DFT results

Q: What does MS2 give for RbNaSb2S4 (C2)?
A: The orientationally averaged effective hole mass (harmonic average) is 0.831 m0.

Q: What does r2SCAN give for rhombohedral ScAlO$_{3}$ (R$\bar{3}$) (remark: doubtful)?
A: The orientationally averaged effective hole mass (harmonic average) is 2.022 m0.